## hexagonal MgCuAs (P6₃mc)
PET-OMAD-S (machine-learned potential) results
formation energy: -0.34 eV per atom

## YZnPS (R-3m), sheet, 1 layer
rVV10 results
formation energy: -1.19 eV per atom

## tetragonal Cd₂ZrO₄ (P4₃22)
DFT-PBEsol results
formation energy: -2.09 eV per atom

## Ba3O (Cmme)
SevenNet-0 (machine-learned potential) results
remark: doubtful: it relaxed to a cell whose proportions differ from the given one's by over 8%
formation energy: -1.30 eV per atom